First-principles data

CCSD(T)//ωB97X-D3(BJ) run on gas-phase dissociative ionization e⁻ + BHEt → BEt + H⁺ + 2 e⁻ (remark: not checked against measurements) finished: thermochemical threshold energy at 0 K = 16.70 eV
scalar-relativistic r²SCAN run on free pair of neutral beryllium and chromium atoms, lowest of the calculated electronic states finished: highest occupied orbital energy (1.3 Å apart) = -4.63 eV, highest occupied orbital energy (1.4 Å apart) = -4.17 eV, highest occupied orbital energy (1.5 Å apart) = -3.78 eV, highest occupied orbital energy (1.6 Å apart) = -3.49 eV, highest occupied orbital energy (1.8 Å apart) = -4.05 eV, highest occupied orbital energy (2 Å apart) = -4.15 eV
RPBE//rev-vdW-DF2 run on incoming H atom adsorbed on Ir(111) with 5.8 I per nm² already on the surface, periodic surface cell of 1.03 square nanometres (remark: the same calculation in rev-vdW-DF2 missed its lab check on clean surfaces) finished: formation energy (against H2(g)) = -0.31 eV, change in adsorption energy from the clean surface (positive if weaker) = 0.07 eV
rev-vdW-DF2 run on hydroxylated monoclinic HfO2(-111) slab carrying 2.3 bridging and 2.3 terminal OH groups per square nanometer, band of the torsion of OH bonded to Hf (mixed with the Hf-O stretch of OH bonded to Hf; 4 modes per cell) at the reacting site before the step O-H* + HfI4 → O-HfI3* + HI, slab model with a cell area of 1.3 nm² (remark: not checked against measurements; less sure, as it couples to atoms that were held) finished: infrared intensity (per cell, field normal to the surface) = 70 km/mol